DFT results

bare Cu(111) versus amorphous HfO2 with 6.7 OH per nm², initial uptake of MoO2Cl2 after the inhibitor butylphosphonic acid (100 Pa; a layer with a one-molecule gap in each cell wherever it stays), precursor at 10 Pa / transition-state theory on rev-vdW-DF2//r²SCAN+rVV10 (no better than guessing on published processes) (remark: this method missed its lab check on sticking probabilities; first steps on ideal surfaces, not a film's selectivity; one patch of a glass that a learned potential made; the limits are for a further step that takes 1 s or no time; this approach missed its lab check on selectivity; uptake on Cu(111) is rough; uptake on HfO2 is rough) / lower limit of log10 of the uptake-rate ratio Cu(111)/HfO2 at 250 °C: -11.0 / lower limit of log10 of the uptake-rate ratio Cu(111)/HfO2 at 400 °C: -11.4 / lower limit of log10 of the uptake-rate ratio Cu(111)/HfO2 at 550 °C: -7.5 / upper bound for the uptake rate on Cu(111) relative to that on HfO2, as log10, at 250 °C: -3.5 / upper bound for the uptake rate on Cu(111) relative to that on HfO2, as log10, at 400 °C: -2.6 / upper bound for the uptake rate on Cu(111) relative to that on HfO2, as log10, at 550 °C: 4.4